Computed values

K₂OsNbO₆ (potassium osmium niobium oxide) (space group Fm-3m, no. 225) by r²SCAN -> volume 12.3 Å³/atom
Cs₂Cr₃ThO₁₂ (cesium chromium thorium oxide) (space group R32, no. 155) by r²SCAN -> volume 19.9 Å³/atom
SrLaO₂Cl (space group Cmcm, no. 63) by r²SCAN+D3 -> volume 21.3 Å³/atom
Ca₃Lu₂P₄ (calcium lutetium phosphide) (space group C2/m, no. 12) by r²SCAN+rVV10 -> volume 26.1 Å³/atom
Cs2AgBiBr6 (space group C2) by HSEsol -> volume 35.8 Å³/atom
BaMgSb (barium magnesium antimonide) (space group P4/nmm, no. 129) by r²SCAN+rVV10 -> volume 32.2 Å³/atom
Na₂ZnS₂ (sodium zinc sulfide) (space group Ibam, no. 72) by GGA-PBE -> volume 21.6 Å³/atom
LiCu3Tc2O6 (space group P-1) by r²SCAN+rVV10 -> volume 10.8 Å³/atom